With optB88-vdW//rev-vdW-DF2, we obtain for Al(CH$_{3}$)$_{3}$ coadsorbed with acac on Ru(0001) (acac preadsorbed at 2.5 nm⁻²) (1.59 nm² cell, acac: acetylacetonate) (remark: the same calculation in rev-vdW-DF2 missed its lab check on clean surfaces; an adsorbed state may be short-lived) an adsorption energy (negative if bound) of -1.46 eV.